Formula, Symmetry, Case, Method, Remark, ΔE_sub [eV]
Nb2Mo2S3Se5, P3m1, "substitutional chromium impurity at the niobium site (site 2 of 2), substituted fraction x = 1/6", PET-OMat-S (machine-learned potential), doubtful: it includes the strain energy of another functional's geometry, 1.08
Pt, -, "substitutional iridium dopant, substituted fraction x = 1/27", mBEEF, -, 0.33
Sn3S3Se2Te, P1, "substitutional iodine impurity at the tellurium site, substituted fraction x = 1/4", rVV10, -, -1.06
Mn2CoAl, F-43m, "substitutional lithium impurity at the manganese site (next to 4 Co and 4 Mn), substituted fraction x = 1/16", vdW-DF-C09, doubtful: it includes the strain energy of another functional's geometry, -0.32